First-principles data

At the DFT-LDA level, a (0001) slab of iron (#166) (7.7 Å thick layer) shows a density of states within about 0.2 eV of the Fermi level of 1.615 states/eV per atom, a spin polarisation near the Fermi level of -0.57 % and a largest spin moment on one atom of 0.770 μB. According to DFT (PBEsol), a (10-10) slab of TiMnGaC (#186) (7.7 Å thick layer) has a density of states within about 0.2 eV of the Fermi level of 0.709 states/eV per atom, a spin polarisation near the Fermi level of -16.32 % and a largest spin moment on one atom of 2.332 μB. At the r2SCAN+D3(BJ)+SOC level, Hf2NbMoC4 (R3m) shows a density of states within about 0.2 eV of the Fermi level of 0.300 states/eV per atom. According to optB88-vdW, a (111) slab of L12 TiRh3 (13.2 Å thick layer) has a density of states within about 0.2 eV of the Fermi level of 1.018 states/eV per atom. According to WC, a (001) slab of Nb3WMo2 (#74) (20.3 Å thick layer) has a density of states within about 0.2 eV of the Fermi level of 0.748 states/eV per atom. At the BEEF-vdW level, a (110) slab of Sc2IrCo (#225) (11.1 Å thick layer) shows a density of states within about 0.2 eV of the Fermi level of 0.744 states/eV per atom, a spin polarisation near the Fermi level of -24.79 % and a largest spin moment on one atom of 0.958 μB. According to DFT (PBEsol), Y2Fe2CSn2 (#12) has a density of states within about 0.2 eV of the Fermi level of 0.619 states/eV per atom, a shear modulus (Hill average) of 48.38 GPa, a Young's modulus (Hill average) of 125.8 GPa, a Poisson's ratio (Hill average) of 0.300, a longitudinal speed of sound in a polycrystal of 4.888 km/s and a transverse speed of sound in a polycrystal of 2.613 km/s. At the DFT (PBEsol) level, a (110) slab of Nb5IrRh4 (#123) (4.0 Å thick layer) (remark: doubtful) shows a density of states within about 0.2 eV of the Fermi level of 1.194 states/eV per atom. At the r2SCAN+SOC level, the (111) surface of Ir3Rh (Pm-3m) (13.2 Å film) (remark: doubtful) shows a density of states within about 0.2 eV of the Fermi level of 1.076 states/eV per atom. According to PBEsol+SOC, WAl (Fd-3m) has a density of states within about 0.2 eV of the Fermi level of 0.217 states/eV per atom and a mean Fermi velocity of 3.750 10⁵ m/s. At the DFT-LDA level, LaNiCuSi2 (#129) shows a density of states within about 0.2 eV of the Fermi level of 0.383 states/eV per atom. At the r2SCAN+rVV10 level, a (100) slab of Ir2Co (#12) (14.0 Å thick layer) shows a density of states within about 0.2 eV of the Fermi level of 1.010 states/eV per atom, a spin polarisation near the Fermi level of -12.53 % and a largest spin moment on one atom of 2.130 μB.